Q: What does DD-r2SCANH give for LiCu2VS4 [P-42m]?
A: The calculated band gap is 2.52 eV.

Task: estimate the HSEsol result for GaRhRuHf [F-43m].
Answer: calculated band gap 0.00 eV